Simulation summary

| Compound | System | Functional | Remark | Energy change from the stoichiometric interface (relative to O2 and N2 at 0 K, uncorrected) [eV per O replaced] |
|---|---|---|---|---|
| short-circuited TiN(111)/Pca2_1-HfO2(001)/TiN(111) heterostructure with each electrode terminated by its Ti plane | 8 cation planes thick, rock-salt TiN strained to fit the film, abrupt single-domain model, polarization counted from cubic fluorite, with 1/2 O removed and 1/2 N added for each outermost cation at its top interface, polarized away from the top interface | PBEsol with a finer k-mesh on r²SCAN+rVV10 geometries | not checked against measurements; includes any change in the interface's reconstruction | 1.81 |